First-principles data

formula, theory, "transition-state imaginary-mode wavenumber with immobile slab atoms, sign dropped [1/cm]", change in forward activation energy on including zero-point energy [eV]
reaction Ru(C2H5)Cp(CO)* → Ru(C2H5)(Cp)* + CO* on Ru(10-15), rev-vdW-DF2, 203, -0.01